Ge: germanium with 2 O added and 1 Ge removed, in charge state −2, structure 96fbc1
functional: DFT-r2SCAN
E_rel (start = 0): -0.85 eV

HfO2: polar orthorhombic HfO2 with 1 La, 1 O, 1 Y and 2 H added, and 2 Hf removed, in charge state −2, structure 31872a
functional: PBEsol
E_rel (start = 0): -1.66 eV

Sm2O2Te (space group I4/mmm, tetragonal)
functional: DFT-r2SCAN
formation energy per atom: -3.23 eV atom⁻¹

LuIrSi (space group Pnma, orthorhombic)
functional: DFT-r2SCAN
magnetic moment: 0.00 Bohr magnetons per atom

Pt2Ge (space group Pnma), (011) surface
functional: DFT-r2SCAN
surface energy: 1.31 J m-2

Ti3B6H (space group R3)
functional: DFT-r2SCAN
theoretical energy band gap: 0.00 eV

In PKA in AlAs (ε = +2.4%)
functional: PBEsol Born-Oppenheimer dynamics
displacement energy Ed: 7.73 eV

rock-salt CaO (space group Fm-3m)
functional: r²SCAN+U, scaled to measurement
Mn²⁺ luminescence energy from r2SCAN+U: 2.03 eV